DFT results

r²SCAN run on tetragonal ScZn2Ga (space group P4/mmm) finished: mean imaginary part of the interband dielectric function from 800 to 2500 nm = 22
r²SCAN run on Ca2MgSn9 (space group P4/mmm) finished: mean imaginary part of the interband dielectric function from 800 to 2500 nm = 107